crystal; space group; method; electron density of states mass [m_e]; effective density of conduction states at 300 K [per cm³]; distance to the next conduction band of its spin [eV]; distance to the conduction bottom of the other spin [eV]; hole mass [m_e]; hole density of states mass [m_e]
CuMg2Ta2O8; C2/c; r2SCAN; 2.5; 9.8e+19; 0.09; 2.71; 14; 7.2